DFT results

| Formula | Space group | Method | Remark | Mixing energy relative to MgSe and CaSe in the Fm-3m structure [meV atom⁻¹] |
|---|---|---|---|---|
| CaMgSe2 | P4/mmm | PBE0 | doubtful: it includes the strain energy of another functional's geometry | 69.63 |